low-density amorphous InGaZnO$_4$ (4.75 g/cm³), O atom (neighbours Ga at 1.82 Å (which has 4 O), Zn at 1.92 Å (4 O), In at 2.14 Å (6 O); 3.97 Å from the defect) at interstitial H (charge -1; as H on metal; nearest metals Zn at 1.7 Å, In at 1.8 Å, Zn at 2.9 Å, In at 3.2 Å and Ga at 3.3 Å) by HSE06 ΔSCF on r2SCAN geometries (remark: not checked against measurements; a learned potential made the glass; usually not the lowest form at this charge; without the cell's charged background, about 0.2 eV higher per unit of positive charge) → core-level O 1s binding-energy shift (relative to its element's mean in the defect-free film) -0.63 eV